{"compound": "orthorhombic Y4AsTe3", "space_group": "Cmmm", "method": "r²SCAN+rVV10", "magnetic moment [Bohr magnetons per atom]": 0.00}
{"compound": "Mg2PtSn", "space_group": "P63/mmc", "method": "r2SCAN", "magnetic moment [Bohr magnetons per atom]": 0.00}
{"compound": "tetragonal CdAg2SiTe4", "space_group": "I-4", "method": "r2SCAN", "magnetic moment [Bohr magnetons per atom]": 0.00}
{"compound": "K2SrNb2O7", "space_group": "I4/mmm", "method": "r²SCAN+rVV10", "magnetic moment [Bohr magnetons per atom]": 0.00}
{"compound": "monoclinic Nb2Ta4C5", "space_group": "C2/m", "method": "PBEsol", "magnetic moment [Bohr magnetons per atom]": 0.00}
{"compound": "hexagonal Al2Pd3Ba", "space_group": "P6/mmm", "method": "r2SCAN", "magnetic moment [Bohr magnetons per atom]": 0.00}
{"compound": "La2Au17", "space_group": "R-3m", "method": "r2SCAN", "magnetic moment [Bohr magnetons per atom]": 0.00}
{"compound": "monoclinic Cu4KAsS4", "space_group": "P2_1", "method": "r2SCAN", "magnetic moment [Bohr magnetons per atom]": 0.00}
{"compound": "wurtzite-stannite CdLi2GeS4", "method": "HSE06+D3", "magnetic moment [Bohr magnetons per atom]": 0.00}
{"compound": "rhombohedral CdCo15C16O48", "space_group": "R-3", "method": "r²SCAN+U", "magnetic moment [Bohr magnetons per atom]": 0.04}
{"compound": "monoclinic N8SeS15As8F48", "space_group": "Cm", "method": "rev-vdW-DF2", "magnetic moment [Bohr magnetons per atom]": 0.00}
{"compound": "tetragonal Ni2LuGe2", "space_group": "I4/mmm", "method": "r²SCAN+rVV10", "magnetic moment [Bohr magnetons per atom]": 0.00}
{"compound": "epsilon1-Cu3Ge", "space_group": "Pmmn", "method": "PBEsol", "magnetic moment [Bohr magnetons per atom]": 0.00}
{"compound": "orthorhombic BaBiO4B", "space_group": "Pnma", "method": "r²SCAN+rVV10", "magnetic moment [Bohr magnetons per atom]": 0.00}
{"compound": "orthorhombic SbAsSe3", "space_group": "Pnma", "method": "HSE06+D3", "magnetic moment [Bohr magnetons per atom]": 0.00}
{"compound": "orthorhombic AgMg2Sr", "space_group": "Cmcm", "method": "r2SCAN", "magnetic moment [Bohr magnetons per atom]": 0.00}